ordered Ca3Sn0.5Ge0.5O (space group Fm-3m), Sb_{Ge}, sublattice concentration 1/4
functional: GGA-PBE
remark: doubtful
total spin magnetic moment of the cell: 0.237 μB
maximum local spin moment: 0.019 μB

demicheleite-(Cl) (bismuth sulfochloride), V_{Bi}^0, 24-atom host supercell
functional: r²SCAN+D3(BJ)
total spin magnetic moment of the cell: 0.998 μB
maximum local spin moment: 0.193 μB

Mg2PCl (space group P3m1), neutral Mg vacancy (4-fold site), 36-atom cell
functional: PBE+D3
remark: doubtful
total spin magnetic moment of the cell: 0.219 μB
maximum local spin moment: 0.049 μB

SnHgCO (space group R3m), V_{Hg}^0, 64-atom host supercell
functional: GGA-PBE
remark: doubtful: the moment doesn't fit the electron count, so bands are partly filled on this k-mesh
total spin magnetic moment of the cell: 1.16 μB
maximum local spin moment: 0.527 μB

GaScCu2O4 (space group P-3m1), Ga_{i}^0, 32-atom host supercell
functional: r²SCAN
remark: doubtful
total spin magnetic moment of the cell: 0.125 μB
maximum local spin moment: 0.037 μB

ordered Hf0.5Ti0.5O2 (space group I-4m2), Nb_{Ti}, sublattice concentration 1/5
functional: r²SCAN+D3(BJ)
remark: doubtful
total spin magnetic moment of the cell: 0.109 μB
maximum local spin moment: 0.020 μB

α-silicon nitride, C_{N} (site 2 of 4), sublattice concentration 1/16
functional: HSE
remark: doubtful
total spin magnetic moment of the cell: 0.000 μB
maximum local spin moment: 0.000 μB

ordered Cd0.2Zn0.8Se (space group Cm), I_{Se} (site 5 of 5), sublattice concentration 1/15
functional: WC
remark: doubtful: the moment doesn't fit the electron count, so bands are partly filled on this k-mesh
total spin magnetic moment of the cell: 0.603 μB
maximum local spin moment: 0.021 μB

Ti2PbSrO6 (space group P4mm), Bi_{Ti} (site 2 of 2), 12.5% Bi doping
functional: PBE+U
total spin magnetic moment of the cell: 1 μB
maximum local spin moment: 0.182 μB

InGaS2 (space group P-6m2), neutral Ga vacancy, 32-atom cell
functional: PBE+D3(BJ)
remark: doubtful: the moment doesn't fit the electron count, so bands are partly filled on this k-mesh
total spin magnetic moment of the cell: 0.501 μB
maximum local spin moment: 0.045 μB

KYF2I2 (space group R3m), Se substituting for I (6-fold site), 1 in 8
functional: PBE+D3(BJ)
remark: doubtful: the moment doesn't fit the electron count, so bands are partly filled on this k-mesh
total spin magnetic moment of the cell: 0.556 μB
maximum local spin moment: 0.121 μB

TiSiC2 (space group P3m1), P_{C} (site 2 of 8), sublattice concentration 1/24
functional: GGA-PBEsol
total spin magnetic moment of the cell: 1 μB
maximum local spin moment: 0.088 μB

AlGa2P3 (space group P3m1), V_{P}^0 (next to 3 Al and 1 Ga), 24-atom host supercell
functional: GGA-PBE
remark: doubtful: the moment doesn't fit the electron count, so bands are partly filled on this k-mesh
total spin magnetic moment of the cell: 0.777 μB
maximum local spin moment: 0.053 μB

SrTiO3 (strontium titanate) (space group P63/mmc), V_{Ti}^0 (site 1 of 2), 30-atom host supercell
functional: HSE
remark: doubtful
total spin magnetic moment of the cell: 2 μB

Sc2O3 (scandium oxide) (space group R-3c), Pb_{Sc}, 6.25% Pb doping
functional: DFT-LDA
total spin magnetic moment of the cell: 1 μB
maximum local spin moment: 0.361 μB

ordered RbO3I0.5Br0.5 (space group R3m), N_{O} (next to 1 I), 16.7% N doping
functional: GGA-PBEsol
total spin magnetic moment of the cell: 1 μB
maximum local spin moment: 0.583 μB

LiAgTa2O6 (space group R3), neutral Ta vacancy (site 2 of 2), 40-atom cell
functional: DFT-LDA
total spin magnetic moment of the cell: 1 μB
maximum local spin moment: 0.281 μB

HfNBr (hafnium nitride bromide), Se_{Br} in a sheet, sublattice concentration 1/8
functional: GGA-PBEsol
remark: doubtful
total spin magnetic moment of the cell: 1 μB
maximum local spin moment: 0.317 μB

Ga3Al2As5 (space group R3m), neutral Ga vacancy (site 3 of 3), 40-atom cell
functional: r²SCAN
remark: doubtful: the moment doesn't fit the electron count, so bands are partly filled on this k-mesh
total spin magnetic moment of the cell: 0.663 μB
maximum local spin moment: 0.155 μB

NiNbSi (space group F-43m), Fe_{Nb}, sublattice concentration 1/8
functional: GGA-PBEsol
total spin magnetic moment of the cell: 3.487 μB
maximum local spin moment: 2.793 μB

Tl3AsSe3 (thallium arsenic selenide) (space group R3m), P_{Se}, sublattice concentration 1/12
functional: GGA-PBE
remark: doubtful: the moment doesn't fit the electron count, so bands are partly filled on this k-mesh
total spin magnetic moment of the cell: 0.746 μB
maximum local spin moment: 0.145 μB

alpha-iron, Ag_{Fe}, sublattice concentration 1/32
functional: GGA-PBEsol
remark: doubtful
total spin magnetic moment of the cell: 66.14 μB

Na3BiO4 (space group Cmmm), N substituting for O (6-fold site), under -0.8% of biaxial strain in the (001) plane (on the ordered crystal's own axes), 25% N
functional: r²SCAN+D3(BJ)
total spin magnetic moment of the cell: 1 μB
maximum local spin moment: 0.600 μB

Al3NO3 (space group R-3m), V_{N}^0, 56-atom host supercell
functional: vdW-DF-cx
total spin magnetic moment of the cell: 1 μB
maximum local spin moment: 0.357 μB